Simulation summary

[optB88-vdW] WRuCu2Al6 in Amm2, no. 38, neutral W-on-Cu antisite defect (14-fold site), 30-atom supercell, elemental reference states (remark: doubtful: it includes the strain energy of another functional's geometry): defect formation energy = 0.45 eV
[HSE06 hybrid DFT] Na2Ga2GeS6 in Fdd2, no. 43, neutral native Na interstitial, 44-atom supercell, elemental reference states: defect formation energy = 0.09 eV
[HSE06 hybrid DFT] Ge3Si2C in I-4m2, no. 119, neutral Ge monovacancy (next to 4 Si), 54-atom supercell, elemental reference states (remark: doubtful: it includes the strain energy of another functional's geometry): defect formation energy = 2.05 eV
[DFT (PBEsol)] Nb6Mo5Mn in Immm, no. 71, neutral interstitial H atom, 24-atom supercell, elemental reference states: defect formation energy = -0.25 eV
[rVV10] SnGe7Se7Te in Pm, no. 6, neutral Ge monovacancy (site 3 of 7), 32-atom supercell, elemental reference states (remark: doubtful: the cells may differ in a second way, such as a distortion that only some of them made, so their differences needn't come from the stated change): defect formation energy = 1.06 eV
[r2SCAN meta-GGA] Rb2NaZrOF5 in I4mm, no. 107, neutral Na-on-Rb antisite defect, 30-atom supercell, elemental reference states: defect formation energy = 0.70 eV
[r2SCAN+SOC] Pd3Au12In in P4/mmm, no. 123, neutral Pd monovacancy (site 1 of 2), 32-atom supercell, elemental reference states (remark: doubtful: it includes the strain energy of another functional's geometry): defect formation energy = 0.87 eV
[r2SCAN+SOC] Y3Sc5N8 in Cm, neutral N vacancy (site 5 of 8), 32-atom cell, from the pure elements (remark: doubtful: it includes the strain energy of another functional's geometry): defect formation energy = 3.88 eV
[r2SCAN meta-GGA] Mg2CdZnO4 in Pm, neutral Mg-on-Cd antisite (site 2 of 2), 32-atom cell, from the pure elements (remark: doubtful): defect formation energy = -3.53 eV
[DFT-LDA] Ca2AgZn4Ge3 in P-4m2, no. 115, neutral Zn-on-Ca antisite defect, 30-atom supercell, elemental reference states (remark: doubtful: it includes the strain energy of another functional's geometry): defect formation energy = 2.97 eV
[r2SCAN meta-GGA] Ca3Ag4Al7 in P-1, no. 2, neutral Ag monovacancy (9-fold site), 28-atom supercell, elemental reference states: defect formation energy = 1.12 eV
[HSE06 hybrid DFT] SrPbTeO6 in P312, no. 149, neutral native Sr interstitial, 27-atom supercell, elemental reference states (remark: doubtful: it includes the strain energy of another functional's geometry): defect formation energy = -3.08 eV